Ru2Co3Au3 (P4mm, tetragonal) was studied in DFT-PBEsol, where its density of states within about 0.2 eV of the Fermi level equals 1.187 states/eV per atom, its spin polarisation near the Fermi level equals -30.02 % and its largest spin moment on one atom equals 1.745 μB.
Within DFT-PBE, TiV (I41/amd) (on the lattice of TiNb) is found to have a density of states within about 0.2 eV of the Fermi level of 1.994 states/eV per atom, a spin polarisation near the Fermi level of -20.55 % and a largest spin moment on one atom of 1.040 μB.
HfTiIr2Si4 (Pm, monoclinic) (at 1.5 GPa) was studied in DFT-PBE, where its density of states within about 0.2 eV of the Fermi level equals 0.542 states/eV per atom.
MgAu6Zn (P4/mmm, tetragonal) was studied in DFT-PBEsol, where its density of states within about 0.2 eV of the Fermi level equals 0.325 states/eV per atom.
Within DFT-PBE, GaGe (I-4m2, tetragonal) (on the lattice of SnGe) is found to have a density of states within about 0.2 eV of the Fermi level of 0.581 states/eV per atom.
Within DFT-PBEsol, A15 Mo3Ir (+1.2% biaxial strain in the (001) plane) is found to have a density of states within about 0.2 eV of the Fermi level of 1.199 states/eV per atom, an energy relative to the unstrained cell of 8.027 meV/atom and a mean in-plane stress, positive in tension of 6.875 GPa.
HfIr2NiSi4 (Pm, monoclinic) was studied in DFT (r2SCAN), where its density of states within about 0.2 eV of the Fermi level equals 0.445 states/eV per atom.
Within PBE+D3(BJ), 1T-VSe2 (P-3m1) (on the lattice of PtSe2) is found to have a density of states within about 0.2 eV of the Fermi level of 1.156 states/eV per atom, a mean Fermi velocity of 2.124 10⁵ m/s, a spin polarisation near the Fermi level of 77.35 %, a largest spin moment on one atom of 1.418 μB, a Drude plasma energy (mean over directions) of 3.401 eV and a Drude plasma energy (in the basal plane) of 3.746 eV.